At the RPBE level, Ti diffusion along the (11-23)[1-100] symmetric tilt grain boundary in hcp Ru (remark: the same calculation in r2SCAN missed its lab check; may depend on the cell's width) shows a Ti interstitial/interstitialcy migration energy, [112̄2̄] direction of 0.89 eV.